Compound  Symmetry  Case  Theory  Directionally averaged lattice contribution to the thermal conductivity at 300 K (MLFF + BTE) [W m-1 K-1]  Highest principal lattice thermal conductivity at 300 K from the Peierls–Boltzmann equation with a machine-learned force field [W m-1 K-1]  Lattice contribution to the thermal conductivity at 300 K, minimized over direction (Boltzmann equation, ML interatomic potential) [W m-1 K-1]  Lattice thermal conductivity anisotropy ratio κ_max/κ_min at 300 K (BTE, machine-learned potential)  Isotropic average of κl at 300 K in the absence of isotopic disorder (MLFF-based Boltzmann transport calculation) [W m-1 K-1]  Average phonon broadening relative to mode frequency at 300 K from the BTE with a machine-learning force field [%]
ScAlSe3  R3m, #160  temperature: 300  Boltzmann equation in PET-MAD, on a structure that the potential relaxed and DFT didn't  10.99  15.70  1.58  9.92  11.51  0.90